Q: What does DFT (r2SCAN) give for Pd_Pt (9-fold site) in BaPt3As in #15 (sublattice concentration 1/18)?
A: The length of lattice vector a is 6.393 angstrom, the b lattice parameter is 10.78 angstrom, the c lattice constant is 5.914 angstrom, the average distance from the dopant site to its nearest neighbor is 2.484 angstrom and the atomic volume change ΔΩ/Ω0 is -0.019 %.

Q: What does DFT (r2SCAN) give for Hf5NbN6 in #155?
A: The length of lattice vector a is 5.400 angstrom and the c lattice constant is 16.32 angstrom.

Q: What does DFT (r2SCAN) give for Ni_Pd in ZrPdIn5 in #123 (x_Ni = 16.7%)?
A: The length of lattice vector a is 4.623 angstrom, the c lattice constant is 7.210 angstrom, the mean dopant-site bond length (CN = 8) is 2.693 angstrom and the atomic volume change ΔΩ/Ω0 is -0.653 %.

Task: estimate the DFT-PBEsol result for Sr_La in La2Zn3GaGe4 in #21 (sublattice concentration 1/6).
Answer: length of lattice vector a 6.383 angstrom, b lattice parameter 6.387 angstrom, c lattice constant 9.702 angstrom, mean dopant-site bond length (CN = 18) 3.403 angstrom and atomic volume change ΔΩ/Ω0 0.401 %

Q: What does DFT (r2SCAN) give for Zr_Y in LaYOs4 in #216 (sublattice concentration 1/4)?
A: The length of lattice vector a is 7.624 angstrom, the mean dopant-site bond length (CN = 16) is 3.160 angstrom and the atomic volume change ΔΩ/Ω0 is -0.745 %.

Task: estimate the DFT-PBEsol result for Fe_Co in HfCo2 in #227 (sublattice concentration 1/16).
Answer: length of lattice vector a 6.765 angstrom, mean dopant-site bond length (CN = 6) 2.378 angstrom and atomic volume change ΔΩ/Ω0 0.348 %

Task: estimate the DFT (r2SCAN) result for In substituting for Sc (6-fold site) in Sc8C3NS3 in R-3m (1 in 16).
Answer: length of lattice vector a 6.817 angstrom, c lattice constant 17.63 angstrom, mean dopant-site bond length (CN = 6) 2.526 angstrom and atomic volume change ΔΩ/Ω0 0.923 %

Q: What does DFT (r2SCAN) give for Y_Rh in A15 Cr3Rh (x_Y = 12.5%)?
A: The length of lattice vector a is 4.646 angstrom and the mean dopant-site bond length (CN = 12) is 2.762 angstrom.

Q: What does r²SCAN+rVV10 give for P substituting for Se (site 1 of 5) in Pt4SSe5Te2 in P3m1 (1 in 15)?
A: The length of lattice vector a is 3.797 angstrom, the c lattice constant is 20.36 angstrom, the mean dopant-site bond length (CN = 3) is 2.404 angstrom and the atomic volume change ΔΩ/Ω0 is -1.008 %.

Task: estimate the DFT (r2SCAN) result for Pd_Co in La6IrCo in #148 (sublattice concentration 1/4).
Answer: length of lattice vector a 6.893 angstrom, c lattice constant 20.10 angstrom, mean dopant-site bond length (CN = 6) 2.961 angstrom and atomic volume change ΔΩ/Ω0 0.717 %

Task: estimate the DFT (r2SCAN) result for CaAg6Ga4 in #187.
Answer: length of lattice vector a 7.415 angstrom and c lattice constant 4.318 angstrom

Q: What does DFT (r2SCAN) give for Ca2AgN in #63?
A: The length of lattice vector a is 3.563 angstrom, the b lattice parameter is 18.47 angstrom, the c lattice constant is 4.933 angstrom, the density is 4.134 g cm⁻³, the average nearest-neighbour interatomic distance is 2.509 angstrom and the average distance from N to its 6 nearest neighbors is 2.441 angstrom.